DFT results

cubic purple gold (Fm-3m, cubic), substitutional Ge on the Al site / r2SCAN / Bader charge of Ge: 0.16 e / magnetic moment of Ge: 0 μB / relaxation volume: 0.9 Å³ / shortest Ge-Au distance: 2.62 Å / shortest Ge-Al distance: 3.03 Å
α-germanium, Bi–S defect pair (Bi_{Ge}–S_{Ge}), at the measured lattice, charge -1 / r2SCAN / Bader charge of Ge (one atom 2.5 Å from the defect's centre): 0.06 e / Bader charge of Ge (mean over 2 atoms 2.7 Å from the defect's centre): 0.27 e / Bader charge of Ge (one atom 3.7 Å from the defect's centre): -0.07 e / Bader charge of Ge (mean over 2 atoms 3.9 Å from the defect's centre): -0.06 e / Bader charge of Ge (mean over 2 atoms 4.0 Å from the defect's centre): -0.01 e / Bader charge of Ge (one atom 4.1 Å from the defect's centre): 0.03 e